DFT results

crystal, symmetry, system, theory, remark, result
Ag4CoSc5, #123, "(110) slab, film 9.2 angstroms in thickness", HSE06, doubtful: it includes the strain energy of another functional's geometry, E_surf 1.3 J/m²
ZnCd3Se2Te2, #6, "neutral Te vacancy (next to 2 Cd and 2 Zn), 32-atom supercell, elemental reference states", r²SCAN, -, E_f 2.9 eV
Cd2GeAs4, Pnma, "Na substituting for Cd, 1 in 8", PET-OMAD-S (machine-learned potential), -, ΔE_sub -0.2 eV
Ni2Ag2In5Bi, P3m1, "(11-20) surface, 6.8 Å film", HSE06, -, density of electronic states g(E) within roughly 0.2 eV on either side of the Fermi level 0.335 states/eV per atom
Nb3TaAg4O12, #229, -, r2SCAN+rVV10, -, V/N 12 Å^3/atom
Sc2Ni6Si, P-3m1, "(0001) surface, 21.2 Å film", HSE06, -, density of electronic states g(E) within roughly 0.2 eV on either side of the Fermi level 0.299 states/eV per atom
Nb2BiYO8, #82, -, r²SCAN, -, hole effective mass mh* harmonically averaged over directions 1.590 mₑ; mixing energy relative to BiNbO4 and YNbO4 in the I41/a structure 4.060 meV per atom
Pt4Rh3Ru2, #12, "(100) slab, film 16.4 angstroms in thickness", HSEsol, -, work function φ 5.1 eV
ZnHgS2, -, "(100)-oriented film, with a thickness of about 10 Å, orientation given in the ordered crystal's own axes", HISS+SOC, -, ionisation energy 6.8 eV
Sn2Ge3, #12, "P-on-Ge substitution (site 2 of 3), site fraction 1/18", r²SCAN, -, density of electronic states g(E) within roughly 0.4 eV on either side of the Fermi level 0.158 states/eV per atom
CrMgF6, #149, "neutral F vacancy, 24 atoms per supercell", HSE06, -, theoretical HOMO-LUMO gap 0.903 eV; M_tot per cell 7 μB; largest single-site spin moment (m_max) 2.460 μB
Zn5Ag4, -, "(100)-oriented film, roughly 8 Å in thickness, corresponding to a {110} face of the cubic parent", r²SCAN, -, density of electronic states g(E) within roughly 0.2 eV on either side of the Fermi level 0.334 states/eV per atom